DFT results

Formula  Symmetry  Method  Polycrystalline shear modulus G [GPa]  Polycrystalline elastic modulus E [GPa]  Poisson's ratio of a randomly oriented polycrystal  C11 [GPa]  C12 [GPa]  C13 [GPa]  experimental value
zinc-blende AlAs  F-43m  rVV10  39.6  98.6  0.247  101  46.9  46.9  shear modulus 44 GPa, Young's modulus 116 GPa, Poisson's ratio 0.3 (zincblende), C11 120 GPa, C12 57.5 GPa (zincblende)